Simulation summary

## CdZn2SSe2 in Cm, +3% uniaxial strain along [100]
PBEsol results
lowest zone-center optical phonon frequency (negative if imaginary): 53.30 cm⁻¹

## Al6P2As3Sb in P-4m2, #115
HSE06 results
volume: 23.1 Å3/atom